When the reaction [C5H13O2Si]* + Ru(PhEt)(Et-chd) → [C5H13O2Si]Ru(PhEt)* + Et-chd (Ru(PhEt)(Et-chd) = (1-ethyl-1,4-cyclohexadiene)(ethylbenzene)ruthenium) at a full inhibitor layer of trimethoxy(propyl)silane (bound by Si(nPr)(OMe)3 + H* → SiC5H13O2* + CH4O; 2.8 per nm²) on a-SiO₂ slab with 4.1 surface OH per nm² (A = 1.45 nm², P = 10 Pa) is calculated with transition-state theory on optB88-vdW//r2SCAN+rVV10 (remark: not checked against measurements; crowded by its periodic images; from a constrained structure, not a true saddle; one patch of a glass that a learned potential made; the constraint may raise the top; the slab has a lower form; the true top may be higher; with estimated vibrations), the Arrhenius activation energy of the reaction from the adsorbed state (250 °C) is 2.94 eV and the log10 of the rate constant of the reaction from the adsorbed state in s⁻¹ (250 °C) is -15.4.